DFT results

DFT (PBEsol) gives GeSi5 (P3m1) (under 1.5 GPa) a wavenumber of the lowest-lying optical phonon at the Brillouin zone centre (negative if imaginary) of 82.41 cm^-1, a mean κ_lat (T = 300 K) of 59.99 W/m·K, a phonon thermal conductivity κ_ph in the plane normal to c at 300 K of 66.53 W/m·K and a lattice thermal conductivity (κ_xx + κ_yy + κ_zz)/3 at 300 K with one isotope per element of 66.51 W/m·K.
BEEF-vdW gives černýite (Cu2CdSnS4) (+2.4% [001] uniaxial strain) a wavenumber of the lowest-lying optical phonon at the Brillouin zone centre (negative if imaginary) of 58.19 cm^-1.